Calculated properties

Q: What does GGA-PBE give for a neutral hydrogen interstitial defect in Ru2B3 [P6_3/mmc] (40-atom cell, Ru-rich)?
A: The E_form is 1.3 eV.